## PtSnTiSe6 (Cm)
GW (G₀W₀@HSE06) results
computed bandgap: 1.30 eV

## ZrCa6Se8 (Fm-3m), at 2 GPa
r2SCAN results
atomic volume: 26.2 Å3/atom

## AgRhWV (Pmmm)
r2SCAN results
E_form: 0.23 eV per atom

## NaAuC2 (P4/mmm)
PBEsol results
E_form: 0.32 eV per atom

## In5As3S3 (Pmm2)
HSE12 results
directionally averaged hole effective mass (harmonic mean): 0.223 m₀

## BeZn2CdSeTe3 (Pm), at 2 GPa
r2SCAN results
remark: without LO-TO splitting
highest phonon wavenumber at q = 0 (without LO–TO splitting): 478 1/cm

## SnMgSeO6 (P312)
PBEsol results
atomic volume: 11.1 Å3/atom

## nickel stannate (NiSnO3) (R-3)
PBEsol results
maximum atom-resolved spin moment: 1.569 μ_B

## GaAu2Sr (R-3m)
HSE06 results
computed bandgap: 0.00 eV

## CdMgTe2 (P-4m2)
HSE06 results
atomic volume: 34.5 Å3/atom

## Ga2La3 (I4/mmm), -3% equibiaxial strain in (001)
SCAN+rVV10 results
density of states within about 0.2 eV of the Fermi energy: 0.994 states/eV per atom
energy relative to the unstrained structure: 6.718 meV/atom
average in-plane stress (tensile positive): -0.977 GPa

## InAl3BAs5 (R3m)
r2SCAN results
E_form: -0.30 eV per atom